Simulation summary

compound; space group; case; functional; mean atomic volume [A^3/atom]
trigonal ordered Hf₀.₅Ti₁.₅Sn; P3̄m1, #164; P3̄m1 atomic arrangement with 57% mixed pairs; DFT (PBEsol); 18
trigonal ordered In₀.₂₅Ga₀.₃₇₅Al₀.₃₇₅As; P3m1, #156; P3m1 atomic arrangement with 0% mixed pairs; DFT (PBEsol); 24